Simulation summary

According to HSE06, ordered CdS₀.₁Se₀.₁Te₀.₈ [C2/m, no. 12] has a theoretical band gap of 0.00 eV.
At the r2SCAN+rVV10 level, C₁₂H₈N₂Te₄ [P1̄, no. 2] shows a volume of 12.8 Å³ per atom.
According to HSE06, Os₃Mo [Pmmn, no. 59] (under biaxial strain of -0.75% in the (100) plane) has a theoretical band gap of 0.00 eV.
At the PET-OMat-S (machine-learned potential) level, Ti3Mo5 [P4/mmm] (-1.2% biaxial strain in the (110) plane) shows a volume of 15.7 Å³ per atom.
According to r2SCAN, Pb₂BO₃Br [P321, no. 150] has a mean electron mass of 0.85 electron masses.
At the r2SCAN level, Zr₄O₂SbS [P6̄m2, no. 187] (at the lattice parameters of Zr₄C₂SbS) shows a density of states within about 0.2 eV of the Fermi level of 0.580 states/eV per atom.
According to PBEsol, PdIr₃Ce₂Si₄ [P4̄m2, no. 115] has an energy of formation of -1.00 eV per atom.
At the vdW-DF-cx level, InGa5Te3Se3 [Cm] shows a mean electron mass of 0.26 electron masses.
According to LDA, ZnNiAs [P4/nmm, no. 129] (remark: doubtful: it includes the strain energy of another functional's geometry) has an energy relative to the F-43m structure of 11.69 meV/atom.
According to PBEsol, In₃CuSb₂S₂ [P4̄m2, no. 115] has a volume of 27.1 Å³ per atom.
According to PBEsol, ordered AuAl₀.₅Ga₀.₅O₂ [R3̄m, no. 166] (at the lattice parameters of Ag₂AlGaO₄) has a bulk modulus of 188 GPa.
At the LDA level, MoCrAs₂ [Pmc2₁, no. 26] (at 12 GPa) shows a density of states within about 0.2 eV of the Fermi level of 0.793 states/eV per atom.
According to HSE06, TlRh₇ [Fm3̄m, no. 225] (remark: without LO-TO splitting) has a top optical phonon of 247 cm⁻¹.
According to HSE06, RuMnLaBaO₆ [I4̄, no. 82] has a largest spin moment on one atom of 3.732 μB.
According to HSE06, Ti₃Si₂O [C2/m, no. 12] has a density of states within about 0.4 eV of the Fermi level of 0.395 states/eV per atom.
At the optPBE-vdW level, AlWBa₂O₆ [Fm3̄m, no. 225] shows a density of states within about 0.2 eV of the Fermi level of 0.540 states/eV per atom, a shear modulus (Hill average) of 92.82 GPa, a Young's modulus (Hill average) of 234.7 GPa, an elastic constant C11 of 254.0 GPa, an elastic constant C12 of 122.1 GPa and an elastic constant C44 of 116.7 GPa.
According to rVV10, TiCdN₂ [P3m1, no. 156] (at the lattice parameters of ZnTiN₂) (remark: doubtful) has a mean electron mass of 0.94 electron masses.
According to vdW-DF3-opt2, HfZr₄SiN₂ [P6̄m2, no. 187] (at the lattice parameters of Ti₄HfSiN₂) has a theoretical band gap of 0.00 eV.
At the r2SCAN level, WCr₃B₄ [Pc, no. 7] (under biaxial strain of -1.2% in the (001) plane) shows a volume of 8.7 Å³ per atom.
According to MACE-MPA-0 (machine-learned potential), Ga₂Al₄AsBi₅ [P3m1, no. 156] (under biaxial strain of -2% in the (112̄0) plane) has an energy relative to the unstrained cell of 6.070 meV/atom and a mean in-plane stress, positive in tension of -1.568 GPa.
At the r2SCAN level, ScCs₂I₅ [P4/mmm, no. 123] (remark: doubtful) shows a mean electron mass of 2.62 electron masses.
According to PBEsol, HgZn5Se4Te2 [P31m] has a hole mass (harmonic mean over directions) of 0.179 m_e.
According to OFR2, In₃Ni₃RuTi [Amm2, no. 38] has a density of states within about 0.2 eV of the Fermi level of 0.698 states/eV per atom.
According to r2SCAN, Cu₆SrF₈ [R3̄, no. 148] (under biaxial strain of +2.25% in the (0001) plane) has a theoretical smallest direct gap of 0.673 eV.
At the PBEsol level, Hf4V2Ge5 [Ibam] shows a volume of 16.4 Å³ per atom.
At the PBEsol level, YSc2Ga2N5 [R3m] shows a volume of 11.1 Å³ per atom.
At the SevenNet-l3i5 (machine-learned potential) level, ScTe2 [Immm] (+1.5% uniaxial strain along [010], other dimensions held) shows an energy relative to the unstrained cell of 2.155 meV/atom and a uniaxial stress, positive in tension of 1.633 GPa.
At the PBEsol level, AlGa₂PAs₂ [Imm2, no. 44] (under biaxial strain of -1% in the (010) plane) shows an energy relative to the unstrained cell of 2.321 meV/atom and a mean in-plane stress, positive in tension of -1.626 GPa.
According to rev-vdW-DF2, ordered GaTe₀.₆₂₅Se₀.₃₇₅ [Pm, no. 6] (Pm atomic arrangement with 19% mixed pairs) has an energy relative to the Pm order with 36% unlike pairs of 0.197 meV/atom.
At the HSE06 level, Pd3Ni13 [P-6m2] (at 10 GPa) shows a theoretical band gap of 0.00 eV.
At the HSE06 level, B2 SrS (at 4.5 GPa) shows a mean electron mass of 0.34 electron masses.
At the r2SCAN level, ordered In₀.₂₅Ga₀.₇₅P₀.₂₅Sb₀.₇₅ [Amm2, no. 38] (under biaxial strain of -3% in the (100) plane) shows a median energy of the optical transitions of 3.637 eV, an energy relative to the unstrained cell of 20.13 meV/atom and a mean in-plane stress, positive in tension of -3.849 GPa.